Computed values

H interstitial near SiO2 on both polar faces of Al0.25Ga0.75N (0.0 Å into the amorphous SiO2 from interface 2, the N face, (000-1), of Al0.25Ga0.75N against SiO2, bonded to 1 O at charge +1, bonded to 1 N at charge -1) was studied in HISS (remark: one site in one model; a metastable level in HSE06; the H stays a proton, with its electrons on the stack's own atoms; the same calculation in HSE06 missed its lab check), where its transition level above valence band of Al0.25Ga0.75N (0/-1) equals 3.56 eV.

Ga replacing Si near the interface of Si3N4 on the polar Al0.25Ga0.75N surfaces (d = 1.7 Å into a-Si3N4 from the metal-polar (0001) Al0.25Ga0.75N interface (#1), 4 N nearest neighbours) was studied in TASK (remark: one site in one model; one charge is only metastable; the glass itself may hold the carrier; involves a charge at which the stack's own anions bond to each other; the same calculation in HSE06 missed its lab check), where its transition level above valence band of Al0.25Ga0.75N (+1/0) equals -0.39 eV.

Within DFT-HSE06, V_Al defect in the interface region of Al2O3 on Al0.25Ga0.75N(0001) (4.1 Å into the Al0.25Ga0.75N from interface 2 (N-face (000-1) Al0.25Ga0.75N against Al2O3), site bonded to 4 N) (remark: one site in one model; a metastable level; the defect moves or rebonds away from this site; a broken-symmetry spin state; this method missed its lab check) is found to have a transition level above valence band of Al0.25Ga0.75N (+2/+1) of 1.04 eV, a transition level below conduction band of Al0.25Ga0.75N (+2/+1) of 2.67 eV, a transition level above valence band of amorphous Al2O3 (+2/+1) of 2.08 eV and a transition level below conduction band of amorphous Al2O3 (+2/+1) of 3.36 eV.